Computed values

DFT-HSE06 run on SnZn4Au3Ca2 [C222, orthorhombic], substitutional nickel on the gold site (8-fold site), 1 in 9 finished: substitutional energy = 0.5 eV